Simulation summary

NiPtGeSi [Pmn21]; GGA-PBEsol; lattice constant a: 3.551 Å; lattice constant b: 5.426 Å; lattice constant c: 5.861 Å; density: 10.43 g/cm³; mean distance to the nearest neighbour: 2.367 Å; shortest distance from Si to its first shell of neighbours: 2.330 Å
ordered Zr0.5Ti0.5Se2, 2D sheet, +0.8% biaxial strain in its plane; GGA-PBE (remark: without LO-TO splitting); highest zone-center phonon: 269 cm-1
tau-boride Ni20Ti3B6; GGA-PBE; calculated gap between filled and empty bands at the mesh's k-points, which can be wider than the band gap (0 if under 0.1 eV): 0.00 eV
ordered Ga0.5Al0.5N [P3m1]; GGA-PBE (remark: without LO-TO splitting); highest zone-center phonon: 684 cm-1
CuCl2, 2D sheet, +3% uniaxial strain in its plane, at right angles to a shortest lattice vector; r²SCAN (remark: doubtful); ionization potential: 7.07 eV
BiSb3Te6 [Cm]; PBE+D3(BJ); shortest distance from Bi to its first shell of neighbours: 3.069 Å; longest distance from Bi to its first shell of neighbours: 3.204 Å
Al4Sr [I4/mmm], -0.8% biaxial strain in the (100) plane; r²SCAN (remark: without LO-TO splitting); highest zone-center phonon: 379 cm-1
ordered Zr0.25Ti0.75Si [Pm], +0.5% biaxial strain in the (001) plane; PET-MAD-S 1.6 (machine-learned potential); energy relative to the unstrained cell: 0.660 meV/atom; mean in-plane stress, positive in tension: 1.352 GPa